Sc3Bi2Te in I4/mmm, tetragonal | DFT-r2SCAN | magnetic moment per atom 0.00 Bohr magnetons per atom
RaTi2O5 in C2, monoclinic | DFT-r2SCAN | magnetic moment per atom 0.00 Bohr magnetons per atom
Bi3InO6 in R-3, rhombohedral | DFT-r2SCAN | magnetic moment per atom 0.00 Bohr magnetons per atom
Ba2BiInSe5 in Cmc21 | DFT-HSE06 | magnetic moment per atom 0.00 Bohr magnetons per atom
MnV4O12 in C2, monoclinic | r2SCAN+U | magnetic moment per atom 0.00 Bohr magnetons per atom
smithsonite (zinc carbonate) in R-3c, rhombohedral | rev-vdW-DF2 | magnetic moment per atom 0.00 Bohr magnetons per atom
C in Fd-3m | DFT-HSE06 | magnetic moment per atom 0.00 Bohr magnetons per atom
AgGa5S8 in P-4 | DFT-HSE06 | magnetic moment per atom 0.00 Bohr magnetons per atom
Hf4Al5 in I4/mmm | DFT-r2SCAN | magnetic moment per atom 0.00 Bohr magnetons per atom
PuIn3 in Pm-3m, cubic | DFT-r2SCAN | magnetic moment per atom 0.00 Bohr magnetons per atom
SrRuB in P4/nmm | vdW-DF3-opt2 | magnetic moment per atom 0.00 Bohr magnetons per atom
ScNi2 in Fd-3m, cubic | DFT-r2SCAN | magnetic moment per atom 0.00 Bohr magnetons per atom
BiTeSe in C2/m, monoclinic | DFT-r2SCAN | magnetic moment per atom 0.00 Bohr magnetons per atom
Y3ScS6 in R-3, rhombohedral | r2SCAN+rVV10 | magnetic moment per atom 0.00 Bohr magnetons per atom
Ba2MgCoCr2F14 in C2/c, monoclinic | r2SCAN+U (remark: the magnetic order is undecided) | magnetic moment per atom 0.00 Bohr magnetons per atom
HgTeI in C2/m, monoclinic | r2SCAN+rVV10 | magnetic moment per atom 0.00 Bohr magnetons per atom